Calculated properties

When Au substituting for Hg (next to 2 Se and 2 Te) in Hg3SeTe2 in Imm2 (1 in 15) is calculated with DFT (r2SCAN), the cell length a is 4.534 Å, the b is 13.59 Å, the unit-cell parameter c is 6.426 Å, the average of the 4 shortest interatomic distances from the doping site is 2.661 Å and the ΔV/V (per-atom volumes) is -1.298 %.